Simulation summary

Task: estimate the r2SCAN meta-GGA result for the (110) surface of MgCo5Ga4 in P4/mmm (8.1 Å film) (remark: doubtful).
Answer: surface energy 1.45 J/m2

Q: What does HSE06 hybrid DFT give for the (110) facet of TiRuO3 (titanium ruthenium oxide) in P2_1/m (10.8 Å film)?
A: The surface energy is 1.18 J/m2.

Task: estimate the r2SCAN+SOC result for the intermetallic MgYRh (001) surface in Pnma (12.7 Å film).
Answer: surface energy 1.27 J/m2

Q: What does r2SCAN meta-GGA give for the (010) surface of CoPt2Ni3 in Cm (3.9 Å film)?
A: The surface energy is 2.22 J/m2.

Q: What does optB88-vdW give for the (010) surface of IrPdSi2 in Pmc21 (6.1 Å film) (remark: doubtful: it includes the strain energy of another functional's geometry)?
A: The surface energy is 2.03 J/m2.

Task: estimate the MS-B86bl result for the intermetallic Cu2Al (11-20) surface in P-3m1 (8.2 Å film) (remark: doubtful: it includes the strain energy of another functional's geometry).
Answer: surface energy 1.41 J/m2

Task: estimate the r2SCAN meta-GGA result for the (100) facet of Sc5SnTe5 (scandium tin telluride) in C2/m (6.1 Å film).
Answer: surface energy 1.08 J/m2

Task: estimate the HISS result for the (100) surface of ZnAl in P4/nmm (12.7 Å film) (remark: doubtful: it includes the strain energy of another functional's geometry).
Answer: surface energy 1.00 J/m2

Q: What does DFT (PBEsol) give for the intermetallic Ba2SrAg (100) surface in Pnma (12.7 Å film)?
A: The surface energy is 0.50 J/m2.

Task: estimate the r2SCAN+SOC result for the intermetallic ScRh6Ga5 (010) surface in Cmmm (12.8 Å film).
Answer: surface energy 1.53 J/m2

Task: estimate the PET-OMAD-S (machine-learned potential) result for the (110) facet of Ta2NbWC4 (tantalum niobium tungsten carbide) in P4mm (4.4 Å film).
Answer: surface energy 1.53 J/m2

Task: estimate the r2SCAN+D3(BJ) result for the AlYCO (11-20) surface in P6_3mc (5.1 Å film).
Answer: surface energy 2.14 J/m2